Simulation summary

Calculations on the (010) surface plane of VGeO<sub>4</sub> (space group Cmmm) (9.7 Å thin film) with GGA-PBE yield a surface energy σ of 0.39 J/m^2.
With MACE-MPA-0 (machine-learned potential), we obtain for the (100) surface plane of CaCO (space group I4mm) (5.4 Å thin film) a surface energy σ of 0.94 J/m^2.
Calculations on the (110) surface plane of B2 NiAl (space group Pm-3m) (4.0 Å thin film) with PET-OMat-S (machine-learned potential) yield a surface energy σ of 1.60 J/m^2.
With AM05, we obtain for the (001) surface of YNbO4 (space group P2/c) (10.5 Å film) a surface energy σ of 0.99 J/m^2.
Calculations on the (100) surface plane of LaRu<sub>2</sub>Si<sub>2</sub> (space group I4/mmm) (4.2 Å thin film) with GGA-PBEsol yield a surface energy σ of 2.17 J/m^2.
With AM05, we obtain for the (010) surface plane of HfWCo<sub>2</sub>Si<sub>2</sub> (space group Pmc2<sub>1</sub>) (21.2 Å thin film) (remark: doubtful: it includes the strain energy of another functional's geometry) a surface energy σ of 3.26 J/m^2.
Calculations on the (010) surface of GeSe2 (space group Fdd2) (22.1 Å film) with PW91 (remark: doubtful: it includes the strain energy of another functional's geometry) yield a surface energy σ of 0.18 J/m^2.
With rVV10, we obtain for the (001) surface plane of bcc Ta (8.2 Å thin film) (remark: doubtful: it includes the strain energy of another functional's geometry) a surface energy σ of 2.78 J/m^2. As measured, Ta (Im-3m) has a mean surface energy of 2.5 J/m² (solid at melting point).
With SevenNet-0 (machine-learned potential), we obtain for the (100) surface plane of HfCoNiSi<sub>2</sub> (space group I-4m2) (5.5 Å thin film) a surface energy σ of 2.03 J/m^2.
With LDA, we obtain for the (010) surface plane of Ga<sub>6</sub>PAs<sub>5</sub> (space group Cm) (12.1 Å thin film) (remark: doubtful: it includes the strain energy of another functional's geometry) a surface energy σ of 0.81 J/m^2.
With PET-OMat-S (machine-learned potential), we obtain for the (10-10) surface plane of CuNiTe<sub>2</sub> (space group P-3m1) (14.3 Å thin film) a surface energy σ of 0.36 J/m^2.
With EAM (force field), we obtain for the (110) surface plane of Fe<sub>2</sub>CoCu (space group Pmmm) (4.0 Å thin film) a surface energy σ of 1.50 J/m^2.
Calculations on the (11-20) surface of Mn2SSe (space group P3m1) (8.0 Å film) with vdW-DF2 (remark: not the ground state; doubtful: it includes the strain energy of another functional's geometry) yield a surface energy σ of 0.55 J/m^2.
With GGA-PBE, we obtain for the (010) surface plane of MoGe<sub>2</sub> (space group Pnma) (5.2 Å thin film) a surface energy σ of 1.66 J/m^2.
With MACE-MPA-0 (machine-learned potential), we obtain for the (11-20) surface plane of TiNbN<sub>2</sub> (space group P-6m2) (7.4 Å thin film) a surface energy σ of 2.34 J/m^2.
With RPBE, we obtain for the (100) surface plane of HfSiTe (space group P4/nmm) (9.1 Å thin film) (remark: doubtful: it includes the strain energy of another functional's geometry) a surface energy σ of 1.31 J/m^2.